Computed values

Task: estimate the r2SCAN+rVV10 result for Zr6Se3S in Amm2, No. 38.
Answer: formation enthalpy -1.29 eV atom⁻¹

Q: What does r2SCAN-L give for BaInGa3 in I-4m2, No. 119 (+3% biaxial strain in the (001) plane)?
A: The density of states within about 0.2 eV of the Fermi energy is 0.307 states/eV per atom, the elastic strain energy is 9.535 meV atom⁻¹ and the average in-plane normal stress (+ tensile, − compressive) is 1.968 GPa.

Q: What does HSEsol give for CaAgZnSi2 in I-4m2, No. 119 (+3% biaxial strain in the (001) plane) (remark: doubtful)?
A: The elastic strain energy is 15.41 meV atom⁻¹.

Q: What does r²SCAN give for Ca3Y2LuRh6 in Cmmm, No. 65?
A: The mass density is 7.698 g cm⁻³, the average nearest-neighbor distance is 2.896 angstrom, the unit-cell edge length a is 4.797 angstrom, the b is 14.40 angstrom, the c lattice constant is 6.810 angstrom and the average distance d_avg from Y to the 8 nearest atoms is 2.882 angstrom.